According to DFT (r2SCAN), an O atom (bonded to 1 In and 3 Zn; 3.26 Å from the defect) at an O vacancy (charge +2; the missing O was bonded to 2 In and 2 Zn; nearest metals In at 2.4 Å, In at 2.4 Å, Zn at 2.5 Å, Zn at 2.5 Å and Zn at 2.8 Å) in amorphous InZnO_x (In/Zn = 1/2) (remark: not checked against measurements; a learned potential made the glass; includes a lasting rearrangement of the glass; without the cell's charged background, about 0.2 eV higher per unit of positive charge; with the core hole its sign may differ) has an initial-state O 1s binding-energy shift (relative to its element's mean in the defect-free film) of 0.00 eV and an initial-state O 1s binding-energy shift (relative to the same atom without the defect) of 0.14 eV. According to HISS, a dangling orbital on arsenic back-bonded to two Ga atoms close to where Al2O3 meets the As-terminated (001) face of GaAs (0.7 Å into the GaAs from interface 1, the upper As-terminated (001) face of GaAs against Al2O3, total charge 0, reaction: among the atoms of As• + HCl, a step that breaks Cl-H and forms As-H and Al-Cl) (remark: one path at one site in one model; a more direct path may be much lower; not checked against measurements) has an energy of the transition state relative to the neutral dangling bond alone and HCl in the gas of 0.89 eV. According to DFT (r2SCAN), the B_{Ga}–In_{Ga} center in alpha-gallium(III) nitride (charge +1, C1 symmetry, local vibrational mode: the highest of 9) has an isotope shift of the harmonic wavenumber (¹⁰B in place of ¹¹B at the defect's B) of 32.0 cm-1 and an isotope shift of the harmonic wavenumber (¹⁵N in place of ¹⁴N at an N 1.51 Å from the defect's B) of -6.0 cm-1. At the DFT (r2SCAN) level, an unsupported (10-10) film with a thickness of 0.76 nm, made of Ni2Al3 (P-3m1, no. 164) (thickness 7 atomic layers, two Al-terminated surfaces, T = 300 K, I ∥ [1-210], resolved by atomic-sphere weights) shows a share of the ballistic conductance (layer 1 from the top, Al) of 3.6 %, a share of the ballistic conductance (layer 2 from the top, Al/Ni) of 20.2 %, a share of the ballistic conductance (layer 3 from the top, Al/Ni) of 25.4 % and a share of the ballistic conductance (layer 4 from the top, Al) of 1.4 %.